{"compound": "AgBiS2", "space_group": "R-3m, No. 166", "expt.": "AgBiS2 (phase not stated): formation enthalpy -118.6 kJ/mol (298 K, EMF)", "method": "PBE+D3(BJ)", "formation energy per atom [eV atom⁻¹]": -0.36}
{"compound": "ordered Hf0.5Zr0.25Ti0.25O2", "space_group": "C222, No. 21", "method": "DFT-r2SCAN", "remark": "doubtful: it includes the strain energy of another functional's geometry", "formation energy per atom [eV atom⁻¹]": -3.62}
{"compound": "wurtzite ZnS", "space_group": "P63mc", "system": "started as wurtzite", "expt.": "ZnS (sphalerite, F-43m): formation enthalpy -202.9 kJ/mol (298 K)", "method": "DFT-PBE", "remark": "doubtful: the k-mesh, or the interpolation on it, may be too coarse", "formation energy per atom [eV atom⁻¹]": -0.83}
{"compound": "ordered Ba0.5Sr0.5ZrS3", "space_group": "P-6m2, No. 187", "method": "MACE-MPA-0 (machine-learned potential)", "formation energy per atom [eV atom⁻¹]": -1.69}
{"compound": "SrTi2HfO6", "space_group": "P4/mmm, No. 123", "method": "DFT-PBEsol", "remark": "doubtful: it includes the strain energy of another functional's geometry", "formation energy per atom [eV atom⁻¹]": -2.82}
{"compound": "Ga3Al3Sb5P", "space_group": "P3m1", "method": "DFT-PBE", "formation energy per atom [eV atom⁻¹]": -0.16}
{"compound": "HfZrNiP", "space_group": "P21/m, No. 11", "method": "DFT-PBE", "formation energy per atom [eV atom⁻¹]": -0.99}
{"compound": "Ba2ZrSnO6", "space_group": "Fm-3m, No. 225", "method": "DFT (LDA)", "formation energy per atom [eV atom⁻¹]": -3.16}
{"compound": "Y4AlN5", "space_group": "R-3m, No. 166", "method": "BLYP", "formation energy per atom [eV atom⁻¹]": -1.77}
{"compound": "ordered CdSe0.5Te0.5", "space_group": "C2, No. 5", "method": "DFT-r2SCAN", "formation energy per atom [eV atom⁻¹]": -0.65}
{"compound": "PbZnI4", "space_group": "P3m1", "method": "PBE+D3(BJ)", "formation energy per atom [eV atom⁻¹]": -0.83}
{"compound": "Na2La2Sn3O10", "space_group": "I4/mmm, No. 139", "method": "SevenNet-l3i5+D3(BJ) (machine-learned potential)", "formation energy per atom [eV atom⁻¹]": -2.21}
{"compound": "SiGa", "space_group": "Fm-3m, No. 225", "method": "LDA+SOC", "remark": "doubtful: it includes the strain energy of another functional's geometry", "formation energy per atom [eV atom⁻¹]": 0.26}
{"compound": "SnSb2Te4", "space_group": "I-4m2", "expt.": "SnSb2Te4 (R-3m): formation enthalpy -0.2126 eV/atom (298 K, EMF measurements)", "method": "TPSS", "remark": "doubtful: it includes the strain energy of another functional's geometry", "formation energy per atom [eV atom⁻¹]": -0.08}
{"compound": "CaCdPt5Zn5", "space_group": "P3m1, No. 156", "method": "DFT-PBE", "remark": "doubtful: it includes the strain energy of another functional's geometry", "formation energy per atom [eV atom⁻¹]": -0.39}
{"compound": "La4Pt3O10", "space_group": "I4/mmm", "method": "DFT-PBEsol", "formation energy per atom [eV atom⁻¹]": -1.99}
{"compound": "Ru2CuAl6", "space_group": "C2/m, No. 12", "method": "DFT-r2SCAN", "remark": "doubtful: it includes the strain energy of another functional's geometry", "formation energy per atom [eV atom⁻¹]": -0.53}
{"compound": "Li2MnNb3O8", "space_group": "R3m, No. 160", "method": "DFT-PBE", "remark": "doubtful: it includes the strain energy of another functional's geometry", "formation energy per atom [eV atom⁻¹]": -2.27}
{"compound": "ZrNb4VN6", "space_group": "P3m1", "method": "DFT-PBE", "remark": "doubtful: it includes the strain energy of another functional's geometry", "formation energy per atom [eV atom⁻¹]": -1.09}
{"compound": "Tl2InBr3", "space_group": "Cmmm, No. 65", "method": "PET-MAD-S 1.6 (machine-learned potential)", "formation energy per atom [eV atom⁻¹]": -0.99}
{"compound": "ordered GaAs0.75Sb0.25", "space_group": "Cm, No. 8", "method": "DFT-PBE", "remark": "doubtful: it includes the strain energy of another functional's geometry", "formation energy per atom [eV atom⁻¹]": -0.25}
{"compound": "InSbSeTe2", "space_group": "Imm2, No. 44", "method": "PET-MAD-S 1.6 (machine-learned potential)", "formation energy per atom [eV atom⁻¹]": -0.14}
{"compound": "ordered Ta0.5Nb0.5N", "space_group": "Pmma, No. 51", "method": "DFT-PBE", "formation energy per atom [eV atom⁻¹]": -1.11}
{"compound": "Bi2RuAlO6", "space_group": "C2/m", "method": "WC", "remark": "doubtful: it includes the strain energy of another functional's geometry", "formation energy per atom [eV atom⁻¹]": -1.45}